Calculated properties

F6Na3Sc [No. 225] / DFT-r2SCAN / calculated VBM–CBM gap: 6.62 eV
crystal of GaSb grown at anion share 0.5 and a temperature of 700 °C, with beryllium doping of 10^20.4 per cm³ / VASP (PBEsol with hybrid band edges) / log₁₀ of the valence-band hole concentration in cm⁻³: 20.40 / acceptor depth: 0.0101 eV / dopant chemical potential relative to saturation: 0.288 eV
Ba2Pt [No. 194] / DFT-PBE / ρ: 7.49 g/cc / atomization energy per atom: 3.50 eV atom⁻¹ / total density of states (TDOS) at E_F: 0.88 per eV per atom
Ba2BiO6Y [No. 148] / DFT-r2SCAN / clamped-ion permittivity ε_∞ computed with the r2SCAN functional: 4.36
LaOs2B2 [Fddd], (111) surface / PET-MAD, on a structure that it relaxed and DFT didn't / C adsorption energy from a machine-learned potential (structure relaxed with the same potential): 1.64 eV
Ac2Ag5AuCs [No. 187] / DFT-r2SCAN / ρ: 8.15 g/cc / E_compound − E_competing phases: 19 meV/atom / atomization energy per atom: 3.13 eV atom⁻¹ / total density of states (TDOS) at E_F: 0.72 per eV per atom
BaCdI4 [No. 125] / HSE06+D3 / total magnetic moment per atom: 0.00 μB per atom
H2N2Th [No. 14] / r2SCAN+rVV10 / total magnetic moment per atom: 0.00 μB per atom
orthorhombic Br3CsPb, H interstitial / the study of a defect (r2SCAN+rVV10, against HSE06's band edges) / E_form (mid-gap Fermi level, growth conditions favoring the defect): 2.11 eV
Zn(tetrazine)[Pt(CN)4] at −0.4% strain / VASP (PBE-D3) / host–guest binding energy for SO2: 62.3 kJ mol⁻¹ / host–guest binding energy for N2O: 32.0 kJ mol⁻¹ / ρ: 1.89 g/cc / pore limiting diameter: 4.2 angstrom
AsCaNa [No. 216] / r2SCAN+rVV10 / total magnetic moment per atom: 0.00 μB per atom
h-BN strained by (+2%, +2%) with C substituting for B at (0,0) and for N at (-1,-2) / ΔSCF with r2SCAN / E(triplet) − E(ground state): 1.67 eV
complex of a 4-fold coordinated vacancy with neighboring Sn and Ta atoms in HfO2 for Δμ(O) = −1 eV / VASP (PBEsol, Makov-Payne) / thermal trap depth of the first electron: 2.21 eV / optical trap depth E_opt for the first electron: 3.58 eV / U_eff: -0.535 eV
Al2O3: α-Al2O3 with 3 H added, in charge state +1, structure 707ae8 / DFT-r2SCAN / energy relative to the starting structure: -2.90 eV
GaAs:Ge ([Ge] = 1.5×10¹⁴ cm⁻³, ε = +0.6%) / VASP (r2SCAN) / binding energy E_b: 24.7 meV / root-mean-square radius: 3.82 nm / carrier freeze-out point: 44.0 K
Sr2CuNiN2 [P21/m] / DFT-r2SCAN / cell volume per atom: 18.1 Å³/atom